Relaxed structures from a DFT study of randomly placed Zr atoms on W sites in W (Im-3m); 12.0 per 100 lattice sites

They can include metastable forms, forms that only their symmetry keeps from distorting, and reference structures, such as a clean host or a free molecule. Many lattices were held, and may come from another functional. Learned potentials proposed many of the starting structures, and made any amorphous part.

A periodic cell (176 W and 24 Zr atoms), relaxed in PBEsol with the lattice free:
200
Lattice="-3.189 -6.36 -12.6941 3.1838 -12.7155 6.3461 -14.3128 -1.5901 4.7509" pbc="T T T"
W -4.793 -7.943 -11.097
W -6.37 -9.516 -9.508
W -3.226 -9.547 -9.534
W -6.388 -6.355 -9.505
W -3.254 -6.364 -9.504
W -1.624 -11.092 -7.959
W -11.134 -7.899 -7.955
W -7.93 -7.911 -7.953
Zr -1.619 -14.316 -7.939
W -7.9 -11.108 -7.931
W -4.783 -11.107 -7.921
W -14.254 -7.991 -7.942
W -4.794 -7.94 -7.944
Zr -1.617 -7.948 -7.949
W -4.804 -4.783 -7.927
Zr -12.734 -12.697 -6.364
W -15.91 -9.547 -6.368
W -12.721 -9.516 -6.367
Zr -9.531 -9.521 -6.355
W -6.383 -6.355 -6.352
W -9.543 -6.343 -6.355
W -3.207 -15.951 -6.278
W -6.373 -15.913 -6.323
W -9.533 -12.711 -6.338
W -6.381 -12.684 -6.313
W -3.21 -12.666 -6.285
W -6.366 -9.526 -6.344
W -3.236 -9.546 -6.327
W -12.706 -6.353 -6.346
W -3.236 -6.336 -6.32
W -14.318 -14.291 -4.761
W -14.328 -11.113 -4.783
W -4.793 -11.13 -4.755
W -1.673 -11.097 -4.753
W -4.82 -7.973 -4.791
W -1.622 -7.99 -4.754
W -14.261 -7.933 -4.776
W -11.131 -7.918 -4.762
W -7.942 -4.795 -4.794
W -4.808 -4.762 -4.79
W -1.607 -4.721 -4.766
W -7.846 -17.515 -4.728
W -4.748 -17.493 -4.744
W -1.612 -17.508 -4.733
W -1.66 -14.368 -4.74
W -11.147 -14.265 -4.735
W -7.892 -14.253 -4.745
W -4.785 -14.307 -4.74
W -11.118 -11.106 -4.713
W -7.922 -11.134 -4.736
W -7.94 -7.931 -4.743
W -9.518 -19.086 -3.158
W -6.346 -19.072 -3.171
W -12.703 -15.914 -3.199
Zr -9.524 -15.894 -3.168
W -6.342 -15.896 -3.162
W -12.69 -12.694 -3.21
W -9.523 -12.702 -3.157
W -6.366 -12.715 -3.171
W -3.219 -12.725 -3.154
Zr -0.006 -12.736 -3.17
W -3.219 -9.557 -3.173
W -0.065 -9.584 -3.166
W -12.686 -9.547 -3.219
W -9.527 -9.536 -3.181
W -6.37 -9.545 -3.173
W -9.533 -6.37 -3.183
W -6.387 -6.368 -3.191
Zr -3.213 -6.369 -3.17
W -15.941 -6.335 -3.205
W -12.687 -6.327 -3.205
W -6.364 -3.194 -3.177
W -3.203 -3.198 -3.193
W -3.2 -15.908 -3.148
W -0.035 -15.893 -3.127
W -14.349 -17.47 -1.554
W -7.903 -17.495 -1.561
W -4.769 -17.48 -1.592
W -1.656 -14.372 -1.583
Zr -14.308 -14.294 -1.571
W -11.126 -14.276 -1.564
W -7.917 -14.282 -1.567
W -4.784 -14.312 -1.6
W -14.322 -11.166 -1.599
W -11.086 -11.143 -1.612
W -7.942 -11.126 -1.596
W -4.799 -11.149 -1.603
W -1.673 -11.104 -1.589
W -7.959 -7.96 -1.609
W -4.843 -8.007 -1.6
W -1.57 -7.988 -1.578
Zr -14.31 -7.909 -1.602
W -11.083 -7.925 -1.642
W -14.321 -4.756 -1.591
W -11.151 -4.791 -1.584
W -7.947 -4.815 -1.594
W -4.835 -4.728 -1.597
W -1.557 -4.717 -1.576
Zr -1.591 -1.582 -1.577
W -11.084 -17.463 -1.541
Zr -12.73 -19.09 0.002
W -12.661 -15.943 0.008
W -9.513 -15.894 0.002
W -6.346 -15.892 -0.014
W -3.187 -15.912 -0.006
W -0.015 -15.898 0.006
W -12.66 -12.68 -0.032
W -9.513 -12.724 -0.011
W -6.371 -12.717 -0.029
W -3.216 -12.733 -0.009
Zr -0.011 -12.728 -0.008
W -6.365 -9.554 -0.019
W -3.21 -9.552 -0.018
W -0.048 -9.561 0.021
Zr -12.702 -9.531 -0.006
W -9.51 -9.544 -0.039
W -9.539 -6.359 -0.026
W -6.382 -6.364 -0.032
Zr -3.199 -6.361 -0.001
W -12.689 -6.31 0.006
W -0.036 -6.334 0.015
W -9.537 -3.187 -0.004
W -6.366 -3.183 -0.003
W -3.215 -3.182 0.03
W 0.005 -3.202 0.024
W -0.036 -0.039 0.031
W -4.785 -14.313 1.519
W -7.935 -11.143 1.546
W -4.796 -11.121 1.534
W -7.942 -8.004 1.505
W -11.097 -7.913 1.533
W -11.155 -4.74 1.549
W -7.952 -4.721 1.512
W -11.106 -17.459 1.618
W -7.963 -17.501 1.563
W -1.596 -14.358 1.585
W -11.111 -14.325 1.576
W -7.969 -14.29 1.555
W 1.622 -14.322 1.608
W -11.061 -11.193 1.559
W -1.608 -11.094 1.583
W 1.584 -11.135 1.631
W -4.78 -7.995 1.573
W -1.579 -7.957 1.606
W -14.374 -7.888 1.584
W -14.293 -4.774 1.557
W -4.763 -4.709 1.584
W -1.567 -4.737 1.616
W -7.916 -1.606 1.615
W -4.765 -1.574 1.596
W -9.505 -12.752 3.132
W -12.7 -12.714 3.131
W -6.361 -12.715 3.137
W -3.202 -9.563 3.141
W -0.022 -9.581 3.136
Zr -12.732 -9.517 3.144
W -9.503 -9.532 3.117
W -6.353 -9.544 3.143
Zr -9.541 -6.35 3.149
W -0.014 -6.301 3.132
W -12.673 -15.949 3.181
W -9.534 -15.895 3.161
Zr -6.358 -15.905 3.163
Zr -3.182 -12.732 3.17
W -0.02 -12.708 3.16
W -12.719 -6.337 3.167
Zr -6.359 -6.349 3.158
W -3.202 -6.328 3.166
W -12.714 -3.186 3.156
W -9.537 -3.165 3.162
W -6.352 -3.156 3.157
W -11.133 -14.328 4.733
W -7.993 -14.324 4.743
Zr -11.129 -11.154 4.744
W -7.993 -11.15 4.679
W -4.739 -11.113 4.714
W -7.935 -8.007 4.739
W -11.192 -4.716 4.735
W -7.941 -4.683 4.75
W -4.74 -14.347 4.779
W -1.563 -14.32 4.794
W -1.564 -11.115 4.789
W 1.585 -11.137 4.786
W -11.17 -7.963 4.775
W -4.712 -7.937 4.761
Zr -1.589 -7.938 4.775
W -9.53 -15.902 6.328
Zr -6.349 -12.726 6.338
W -9.525 -9.522 6.341
Zr -6.348 -9.537 6.337
W -12.742 -6.342 6.332
W -9.526 -12.758 6.352
W -3.166 -12.731 6.358
W -0.033 -12.71 6.384
W -12.746 -9.499 6.353
W -7.937 -14.365 7.927
W -11.135 -14.321 7.879
W -11.162 -11.138 7.88
W -7.997 -11.138 7.935
Zr -9.541 -12.73 9.523

A periodic cell (176 W and 24 Zr atoms), relaxed in PBEsol with the lattice free:
200
Lattice="-0.0016 -6.3587 -12.7097 -12.7107 -6.3575 3.1752 -6.3566 12.7157 -6.3548" pbc="T T T"
Zr -7.93 4.775 -17.492
W -9.515 0.022 -15.852
W -6.351 0.009 -15.883
W -12.706 3.161 -15.875
W -9.55 3.159 -15.868
W -6.338 3.152 -15.878
W -6.319 6.372 -15.878
W -12.741 0.012 -15.835
W -17.487 -1.575 -14.331
W -14.286 -1.573 -14.318
W -11.129 -1.59 -14.288
W -7.962 -1.553 -14.285
W -4.743 -1.554 -14.296
W -17.493 1.568 -14.273
W -14.286 1.559 -14.266
W -11.144 1.564 -14.307
W -7.928 1.561 -14.312
W -4.791 1.573 -14.29
W -11.147 4.767 -14.313
W -7.944 4.757 -14.344
W -3.208 -0.029 -12.753
W -12.742 -6.324 -12.694
W -9.525 -6.305 -12.683
Zr -6.343 -6.331 -12.703
Zr -15.887 -3.182 -12.73
W -12.72 -3.167 -12.723
W -9.553 -3.158 -12.719
W -3.157 -3.169 -12.744
W -6.352 -3.147 -12.731
W -15.874 0 -12.717
W -12.712 -0.005 -12.708
W -9.536 -0.007 -12.715
W -6.36 0.011 -12.727
W -15.888 3.167 -12.705
W -12.726 3.154 -12.721
Zr -9.542 3.164 -12.713
W -6.364 3.172 -12.705
W -9.517 6.32 -12.68
Zr -6.35 6.352 -12.703
W -7.986 -4.779 -11.157
W -11.149 -1.571 -11.154
W -7.959 -1.527 -11.182
W -4.743 -1.545 -11.177
W -14.316 -7.955 -11.13
W -4.728 -7.969 -11.097
W -11.194 -7.902 -11.105
W -7.91 -7.934 -11.074
W -14.293 -4.796 -11.125
W -11.164 -4.77 -11.148
W -4.699 -4.767 -11.137
W -1.563 -4.763 -11.147
W -17.466 -1.588 -11.126
W -14.281 -1.565 -11.12
W -17.442 1.61 -11.136
W -14.302 1.586 -11.125
W -11.152 1.558 -11.104
W -7.932 1.584 -11.112
W -4.782 1.597 -11.133
W -14.316 4.736 -11.128
W -11.151 4.765 -11.11
W -7.943 4.768 -11.087
W -4.755 4.753 -11.089
W -7.943 7.973 -11.088
W -12.714 -6.387 -9.565
W -15.941 -3.184 -9.583
W -12.673 -3.181 -9.584
Zr -6.388 -3.17 -9.579
W -3.125 -3.21 -9.638
W -15.907 0.018 -9.555
W -12.704 0.011 -9.565
W -3.196 0.038 -9.572
W -6.402 0.06 -9.592
W -15.908 3.147 -9.555
W -12.714 3.117 -9.59
W -9.501 3.155 -9.558
W -12.71 6.377 -9.587
W -9.489 6.386 -9.552
W -12.719 -9.54 -9.532
Zr -9.541 -9.548 -9.518
W -9.552 -6.365 -9.518
W -6.384 -6.411 -9.543
W -3.162 -6.372 -9.541
Zr -9.543 -3.179 -9.546
W -9.557 0.008 -9.546
W -19.024 3.161 -9.508
W -6.361 3.199 -9.53
W -3.238 3.206 -9.481
W -6.342 6.361 -9.522
W -6.358 9.536 -9.524
W -14.295 -7.959 -7.973
W -1.578 -4.751 -7.968
W -7.967 1.634 -7.975
W -4.749 1.651 -7.977
Zr -11.133 4.742 -7.958
W -7.901 4.76 -7.97
W -7.887 7.973 -7.957
W -7.936 -7.965 -7.903
W -11.142 -7.943 -7.923
Zr -14.31 -4.77 -7.947
W -11.148 -4.798 -7.927
W -7.969 -4.845 -7.907
Zr -4.744 -4.795 -7.934
Zr -14.312 -1.587 -7.944
W -11.16 -1.574 -7.941
W -7.996 -1.552 -7.935
Zr -4.73 -1.574 -7.948
Zr -1.573 -1.583 -7.946
W -17.46 1.606 -7.92
W -14.303 1.576 -7.944
W -11.128 1.574 -7.947
W -17.482 4.749 -7.94
Zr -14.312 4.729 -7.944
W -4.762 4.789 -7.936
W -11.087 7.962 -7.939
W -12.674 -9.56 -6.383
W -12.649 -6.367 -6.362
W -9.531 -6.389 -6.36
W -6.386 -6.42 -6.353
W -9.586 -3.218 -6.385
W -9.579 0.022 -6.396
Zr -6.352 0.049 -6.362
W -9.486 3.126 -6.36
W -6.332 3.215 -6.368
W -6.33 6.368 -6.35
W -9.533 9.535 -6.371
W -6.321 9.52 -6.383
W -12.698 -3.178 -6.304
W -6.385 -3.228 -6.32
W -3.116 -3.208 -6.268
W -15.906 0.024 -6.325
W -12.702 0 -6.342
W -3.153 0.073 -6.284
W -12.76 3.086 -6.321
W -15.94 3.151 -6.332
W -3.176 3.206 -6.34
W -15.93 6.345 -6.331
W -12.754 6.436 -6.308
Zr -9.488 6.387 -6.348
W -11.117 -7.96 -4.766
W -7.952 -4.857 -4.81
W -11.152 -4.808 -4.788
W -4.731 -4.799 -4.776
W -14.325 -1.58 -4.755
W -11.184 -1.568 -4.802
Zr -7.974 -1.57 -4.779
W -17.462 1.587 -4.767
W -14.316 1.58 -4.764
W -11.162 1.585 -4.77
W -8.009 1.615 -4.769
W -4.709 1.619 -4.77
W -1.592 1.589 -4.75
W -17.48 4.741 -4.769
W -14.331 4.743 -4.751
W -7.924 4.784 -4.759
W -4.733 4.802 -4.79
W -4.777 7.929 -4.796
W -14.3 -4.746 -4.748
W -4.685 -1.586 -4.746
W -1.559 -1.589 -4.75
Zr -11.151 4.75 -4.739
W -14.267 7.89 -4.734
W -11.136 7.975 -4.729
W -7.914 7.978 -4.747
W -9.568 -6.384 -3.205
W -12.765 -3.199 -3.19
Zr -9.556 -3.223 -3.17
W -3.149 -3.165 -3.152
W -15.903 -0.001 -3.173
W -12.773 0.026 -3.194
W -3.134 0.007 -3.164
W -9.566 0.069 -3.183
W -15.89 3.166 -3.187
Zr -6.343 3.203 -3.183
W -3.174 3.18 -3.183
W -15.891 6.334 -3.173
W -3.179 6.351 -3.188
W -12.7 -6.349 -3.148
Zr -6.324 -3.182 -3.144
W -6.306 0.044 -3.142
W -12.743 3.161 -3.147
W -9.52 3.181 -3.149
W -7.927 -4.865 -1.552
W -11.198 -4.842 -1.586
W -14.322 -1.593 -1.589
Zr -11.178 -1.554 -1.589
W -4.693 -1.574 -1.572
W -1.558 -1.582 -1.6
W -7.936 -1.5 -1.567
W -14.289 1.572 -1.619
W -11.141 1.613 -1.597
W -7.996 1.641 -1.595
W -4.698 1.617 -1.596
W -1.578 1.596 -1.6
W -12.712 -6.375 0.005
W -12.763 -3.202 0.026
Zr -9.525 -3.191 0.027
W -6.333 -3.154 0.026
W -3.175 0.033 -0.034
W -11.173 -4.837 1.598
W -12.683 -6.342 3.149

A periodic cell (176 W and 24 Zr atoms), relaxed in PBEsol with the lattice free:
200
Lattice="-0.0032 12.7 6.3457 -0.0059 6.3558 -12.7031 -15.906 0.0062 -0.0043" pbc="T T T"
W -6.368 6.356 -12.692
W -3.146 6.393 -12.661
Zr -7.991 7.903 -11.115
W -4.707 7.889 -11.105
W -1.591 7.949 -11.115
Zr -14.34 7.971 -11.108
W -11.129 7.976 -11.109
W -3.144 9.49 -9.554
W -12.742 6.337 -9.512
W -9.542 6.313 -9.516
W -6.333 6.306 -9.484
W -3.179 6.341 -9.517
W -0.041 6.344 -9.506
Zr -6.359 9.525 -9.517
W -0.022 9.546 -9.51
W -12.748 9.579 -9.534
W -9.573 9.571 -9.528
W -1.618 4.782 -7.956
W -1.588 7.934 -7.951
W -14.351 11.083 -7.97
W -11.158 11.06 -7.96
W -14.32 14.291 -7.969
W -4.812 14.267 -7.961
W -11.145 14.355 -7.966
W -7.947 4.749 -7.926
W -14.304 4.796 -7.942
W -11.135 4.772 -7.932
W -4.783 4.76 -7.936
W -14.326 7.939 -7.927
Zr -11.148 7.926 -7.927
W -7.981 7.895 -7.894
W -4.747 7.899 -7.913
W -7.969 11.113 -7.868
Zr -4.749 11.12 -7.919
W -1.582 11.086 -7.945
Zr -7.951 14.313 -7.931
Zr -1.603 14.262 -7.933
W -6.387 3.204 -6.373
W -3.171 3.19 -6.374
W -15.891 6.342 -6.371
W -6.377 6.344 -6.35
W -3.218 6.327 -6.392
W -15.885 9.528 -6.373
W -3.181 9.516 -6.358
W -0.011 12.642 -6.354
Zr -12.731 12.672 -6.394
W -12.722 15.945 -6.426
W -9.545 15.938 -6.357
Zr -15.902 3.183 -6.347
W -12.741 3.2 -6.311
W -9.53 3.198 -6.322
W -12.741 6.341 -6.312
W -9.527 6.331 -6.316
W -12.745 9.527 -6.32
W -9.536 9.521 -6.304
W -6.397 9.491 -6.317
W -9.542 12.652 -6.347
W -6.372 12.689 -6.285
W -3.191 12.687 -6.285
W -15.898 15.938 -6.346
W -6.376 15.872 -6.287
Zr -3.185 15.883 -6.313
W -11.129 4.768 -4.759
W -7.977 4.782 -4.783
W -4.816 4.755 -4.8
W -1.579 4.758 -4.766
W -14.304 7.94 -4.756
W -11.138 7.929 -4.751
W -7.974 7.94 -4.756
W -4.823 7.97 -4.8
Zr -1.579 7.951 -4.782
W -4.788 11.125 -4.758
W -1.601 11.112 -4.759
Zr -14.337 14.305 -4.752
W -11.114 17.463 -4.76
W -14.271 4.792 -4.744
W -14.345 11.075 -4.744
W -11.108 11.068 -4.736
W -7.953 11.1 -4.731
Zr -11.116 14.3 -4.745
W -7.939 14.283 -4.749
W -4.798 14.268 -4.719
W -1.588 14.26 -4.722
W -14.343 17.464 -4.739
W -7.959 17.451 -4.742
W -4.806 17.465 -4.714
W -1.585 17.498 -4.733
W -15.885 3.18 -3.172
W -12.722 3.195 -3.184
W -9.577 3.192 -3.19
W -6.408 3.215 -3.173
W -3.148 3.197 -3.159
W -15.86 6.34 -3.154
W -6.418 6.343 -3.217
Zr -3.183 6.332 -3.185
W -12.721 6.352 -3.173
W -9.564 6.352 -3.178
W -15.864 9.547 -3.167
W -12.717 9.491 -3.166
W -9.564 9.507 -3.169
W -6.415 9.557 -3.195
W -3.177 9.601 -3.188
W -9.487 12.644 -3.161
W -6.35 12.711 -3.165
W -3.194 12.724 -3.162
W -9.489 15.919 -3.166
W -6.36 15.864 -3.154
W -3.197 15.881 -3.161
W -12.762 12.604 -3.132
W -0.046 12.679 -3.144
W -12.753 15.949 -3.144
W -0.039 15.899 -3.145
W -14.336 1.644 -1.629
W -11.138 1.634 -1.635
W -8.017 1.598 -1.612
W -4.711 1.605 -1.587
W -1.569 1.611 -1.582
W -1.545 4.733 -1.563
W -14.303 4.792 -1.597
W -11.151 4.782 -1.61
W -8.003 4.798 -1.645
W -4.776 4.761 -1.596
W -14.286 7.943 -1.601
W -11.141 7.942 -1.605
W -7.987 7.949 -1.605
Zr -4.809 7.945 -1.61
W -1.506 7.94 -1.587
W -14.317 11.094 -1.595
W -11.141 11.096 -1.582
W -7.973 11.116 -1.6
W -1.563 11.149 -1.614
W -4.8 11.157 -1.632
W -14.311 14.268 -1.593
Zr -11.134 14.293 -1.582
W -7.948 14.286 -1.597
W -4.783 14.304 -1.596
W -1.624 14.274 -1.599
W -9.58 3.213 -0.056
W -6.402 12.692 -0.056
Zr -12.719 0.018 -0.029
W -0.017 0.015 -0.026
W -12.712 3.233 -0.043
Zr -6.354 3.195 -0.021
W -3.157 3.174 -0.004
W -0.014 3.21 -0.023
W -3.14 6.315 0.022
W -15.88 6.354 -0.011
W -12.732 6.375 -0.021
W -9.574 6.37 -0.032
W -6.398 6.351 -0.017
W -15.882 9.533 -0.027
W -12.718 9.521 -0.02
W -9.563 9.535 -0.023
W -6.416 9.546 -0.008
Zr -3.171 9.531 -0.009
W -15.9 12.708 -0.008
W -12.747 12.678 0.026
W -9.545 12.681 0.014
W -3.155 12.69 -0.034
W -11.184 4.774 1.536
W -8.006 4.81 1.533
W -14.289 7.925 1.535
W -11.162 7.977 1.533
W -7.95 7.985 1.536
W -14.276 11.141 1.539
W -8.006 11.115 1.536
W -8.002 14.327 1.542
W -1.564 4.744 1.582
W -14.319 4.781 1.567
W -4.702 4.805 1.582
W -4.807 7.919 1.585
W -1.583 7.88 1.576
W -11.143 11.126 1.567
W -4.783 11.105 1.557
W -1.567 11.161 1.56
W -14.293 14.284 1.597
W -11.144 14.298 1.577
Zr -4.77 14.306 1.559
W -1.599 14.28 1.607
W -15.876 6.325 3.13
W -3.165 6.33 3.127
W -12.737 6.371 3.132
Zr -9.571 6.361 3.141
W -6.357 6.364 3.122
Zr -15.882 9.547 3.141
W -6.391 9.53 3.118
W -3.186 9.529 3.109
W -12.724 9.55 3.132
W -9.595 9.573 3.128
W -12.731 12.727 3.149
W -15.892 12.727 3.152
W -9.579 12.728 3.155
Zr -6.408 12.717 3.15
W -3.123 12.73 3.174
W -14.305 11.145 4.733
W -11.121 11.134 4.717
W -8.002 11.104 4.779
Zr -4.783 11.111 4.768
W -1.566 11.194 4.764
W -9.579 12.703 6.319
